Calculated properties

ordered Hf0.5Ti0.5O2 in P2_1, Nb_{Ti} center, with 12.5% niobium | PW91 | net magnetic moment of the simulation cell (spin only) 1 μB | maximum site-projected spin moment 0.177 μB
PdNiSi2 in P2_1/m | r2SCAN | E_form -0.47 eV atom⁻¹
LiP5 in Pna21, (100) surface, 5.3 Å film | PBEsol | ionization energy 4.58 eV
GaAl5As3P3 in Pmm2 | GFN1-xTB (tight binding) | Hill shear modulus 33.41 GPa | Young's modulus (Voigt–Reuss–Hill average) 86.19 GPa | highest phonon frequency at q = 0 for the cell used in the calculation 412.6 cm⁻¹ | ΔE_mix vs. Pmm2 GaAl5As6 and Pmm2 GaAl5P6 -27.28 meV atom⁻¹ | Poisson's ratio (Voigt–Reuss–Hill average) 0.290 | empirically predicted hardness HV 5.045 GPa